Simulation summary

Within rev-vdW-DF2, the reaction step from Zn(C$_{2}$H$_{5}$)$_{2}$* and MoOF$_{4}$* to Zn(C$_{2}$H$_{5}$)$_{2}$F* and MoOF$_{3}$* on the Mo(110) facet (remark: the barrier may be too low, as DFT didn't follow the whole path) is found to have a transition-state Mo–F bond length for the bond being broken of 2.76 angstrom, a Zn-F separation at the saddle point for the nascent bond of 2.33 angstrom, a magnitude of the imaginary frequency at the transition state in the rigid-slab approximation of 61 cm^-1, a Q$_{ads}$^TS (Bader, net) of -2.47 e and an E$_{ZPE}$(TS) − E$_{ZPE}$(IS) of -0.07 eV.
Within rev-vdW-DF2, the reaction Mo(HF)NF3* → MoNF3* + HF* on Mo/N-terminated β-Mo2N(001) is found to have a transition-state Mo–F bond length for the bond being broken of 3.58 angstrom, a magnitude of the imaginary frequency at the transition state in the rigid-slab approximation of 31 cm^-1, a Q$_{ads}$^TS (Bader, net) of -1.57 e and an E$_{ZPE}$(TS) − E$_{ZPE}$(IS) of 0.00 eV.